DFT results

MgCu2-type ZrW2, DFT-r2SCAN optimised crystal structure | r²SCAN | Sharvin conductance per unit area through the (001) plane 0.468 ×10¹⁵ S/m² | Sharvin conductance per unit area through the (110) plane 0.477 ×10¹⁵ S/m² | Sharvin conductance per unit area through the (111) plane 0.475 ×10¹⁵ S/m²
gas-phase dissociative electron attachment e⁻ + MoCpBr → MoBr + Cp⁻ | PBE0-D3(BJ)//ωB97X-D3(BJ) (remark: not checked against measurements) | 0 K thermochemical threshold energy 1.95 eV
dissociation of adsorbed HCOOH into adsorbed COOH and H on O-precovered Mo(110) (10.7 O atoms per nm²), slab cell with a surface area of 1.12 nm² | rev-vdW-DF2 (remark: the layer has a lower arrangement that the search missed; the barrier may be far too high, as the path may not begin at the reactant's lowest pose; counts from the reactant's rearranged layer; the top may be too high, as its layer is in a higher form than the reactant's) | d_TS(C-H), breaking bond 1.41 Å | magnitude of the TS imaginary frequency with the slab atoms held fixed 358 1/cm | net Bader charge of the adsorbate at the transition state -0.69 e | ZPE correction to the forward barrier -0.13 eV
amorphous SiO2 with 4.1 OH per nm², isopropoxodimethylaluminium adsorbed on a full inhibitor layer of acetic acid (bound by AcOH + OH* → C2H3O2* + H2O; 3.4 per nm²), 1.45 nm² cell, gas at 10 Pa | transition-state theory on HSE06-D3(BJ)//r²SCAN+rVV10 (remark: not checked against measurements; one patch of a glass that a learned potential made; the slab has a lower form; with estimated vibrations) | log10 of the equilibrium site occupancy (fraction of sites) by the intact molecule at 250 °C, neglecting reactions -3.2
Rh/1H-MoSe2 monolayer with one upper-face Se monovacancy (one Rh atom, no substrate), adsorbed from above | r²SCAN+rVV10 (remark: this method missed its lab check) | height relative to the layer mid-plane (negative below) 1.78 Å
reaction Hf(N(CH3)2)N* → HfN* + N(CH3)2* on Hf/N-terminated HfN(100) | RPBE//rev-vdW-DF2 (remark: the program warned about an electronic state) | E_TS − E_IS, with the adsorbed reactant as initial state 0.86 eV
a-Ta2O5 with a surface OH coverage of 4.7 per nm², reaction MoCl5 → MoCl4* + Cl* at a full inhibitor layer of ethanol (bound by EtOH + OH* → C2H5O* + H2O; 4.7 per nm²), in-plane cell area 1.27 nm² | r²SCAN+rVV10 (remark: not checked against measurements; in the adsorbed product the ligand only bridges to the surface; one patch of a glass that a learned potential made; the slab has a lower form) | adsorbed-product state energy with respect to the isolated reactants -0.35 eV
HfCp(NMe2)3 adsorbed on a free monolayer of h-BN, coverage 0.74 per nm², intact | r²SCAN+rVV10 | q_ads (Bader, net) 0.00 e | VL shift upon adsorption -0.04 eV